compound, space group, system, method, remark, result
Hf2VC3, I4/mmm, -, SCAN+rVV10, -, density of states within about 0.2 eV of the Fermi energy 0.351 states/eV per atom
triclinic Bi4O7, P-1, -, GAM, -, effective mass of electrons 1.31 m₀
monoclinic W2Mo3S9Se, Cm, -, LDA, -, harmonic average of the effective mass of holes over crystal directions 0.744 m₀
rhombohedral TiSe2, R-3m, "2D slab, 2-layer", r²SCAN, -, density of states within about 0.2 eV of the Fermi energy 0.233 states/eV per atom
rhombohedral Sr2RuGa, R3m, "neutral gallium-on-ruthenium antisite (Ga_Ru), supercell size: 28 atoms", r²SCAN, -, mean outward NN displacement Δr around the defect 0.070 Å; maximum atomic displacement in the host lattice 0.070 Å
monoclinic Ni2Ge3O8, C2/m, -, r²SCAN, -, magnetization M 0.3 Bohr magnetons per atom
hexagonal ScTe, P63/mmc, "(11-20) slab, t_film = 8.1 Å", PBEsol, -, E_surf 0.8 J m-2
tetragonal La5As4S, I4/mmm, "(1 1 0) slab, t_film = 6.1 Å", TM, doubtful: it includes the strain energy of another functional's geometry, E_surf 0.7 J m-2
hexagonal ScGaO3, P63cm, -, r²SCAN, -, effective mass of electrons 0.44 m₀
CsKNaP, P-3m1, -, HSE12s, -, calculated minimum direct energy gap 0.922 eV
Y3Pt2AgIn3, P-62m, "(10-10) surface, 13.3 Å film", r2SCAN+rVV10+SOC, -, density of states within about 0.2 eV of the Fermi energy 0.587 states/eV per atom
trigonal Cu2Al3, P-3m1, "(11-20) slab, t_film = 8.2 Å", r²SCAN, -, workfunction 4.5 eV
hexagonal TiMo2TaS8, P-6m2, "substitutional selenium on the sulfur site (Se_S) (site 1 of 4), 12.5% Se-doped", HSEsol, -, density of states within about 0.4 eV of the Fermi energy 0.213 states/eV per atom
tetragonal Sc4AsTe3, I4/mmm, "(1 0 0) slab, t_film = 11.4 Å", HSE06, doubtful: it includes the strain energy of another functional's geometry, E_surf 0.4 J m-2
Au7Ag5, C2/m, -, r2SCAN-L, doubtful, density of states within about 0.4 eV of the Fermi energy 0.251 states/eV per atom
Y2PtTe, -, "film with its surfaces parallel to the (11-20) planes, approximately 12 Å thick, indexed in the ordered unit cell, with Ni on the outermost Pt sites", HSE06, -, workfunction 3.2 eV